Calculated properties

[HISS] O₂Si-back-bonded Si dangling bond near the SiO2/Si(110) interface, 1.4 Å into the amorphous SiO2 from interface 1, total charge +1, reaction: Si-H + H in a bond of the channel → bare Si + H2 (remark: one path at one site in one model; the same calculation in HSE06 missed its lab check): forward activation energy = 1.64 eV, reverse barrier = 1.38 eV, reaction energy (negative = exothermic) = 0.26 eV
[HISS] an O dangling bond (backed by one Si) near the interface of SiO2 on the polar faces of 4H-SiC, 3.3 Å into the amorphous SiO2 from interface 1, the Si face, (0001), of 4H-SiC against SiO2, total charge 0, reaction: O-H → bare O + H on a nearby anion (remark: one path at one site in one model; not checked against measurements): forward activation energy = 2.79 eV